Calculated properties

We ran OFR2 on Ca3Mg4 (space group I4/mmm) and found that its calculated bandgap is 0.00 eV.
When rock-salt lithium iodide is calculated with sX-LDA, the calculated bandgap is 4.73 eV. Experimentally, LiI (Fm-3m) has a band gap of 6.0 eV.
When the (110) ZrNH surface (space group F-43m) (5.3 Å slab) is calculated with hybrid DFT (HSE06), the calculated bandgap is 1.97 eV.
When the (100) Si2GeSn surface (space group P2/m) (6.7 Å slab, dangling bonds saturated with H) is calculated with r2SCAN+rVV10, the calculated bandgap is 0.54 eV.
We ran hybrid DFT (HSE06) on a free-standing 2D crystal of SnHfSe3 (space group P21/m) (2-layer slab) and found that its calculated bandgap is 0.49 eV.
We ran HSE03+SOC on the (110) TaNiAl2 surface (space group P4/mmm) (6.0 Å slab) and found that its calculated bandgap is 0.00 eV.
We ran sX-LDA on a (10-10) thin film of Mg5Cu (film thickness ca. 9 Å, Miller–Bravais indices {11-20} in the underlying hexagonal lattice) and found that its calculated bandgap is 0.00 eV.
When the (110) SnPtGe surface (space group F-43m) (6.6 Å slab) is calculated with optB88-vdW, the calculated bandgap is 0.00 eV.